Calculated properties

In3NpBr7 (space group Cm, #8) by r²SCAN+rVV10 shifted to the HSE06 gap => refractive index at long wavelengths 2.44, electronic permittivity 5.98, refractive index at 589 nm 2.20, birefringence at long wavelengths 0.408, birefringence at 589 nm 0.342, onset of direct absorption at 1 per μm 1.29 eV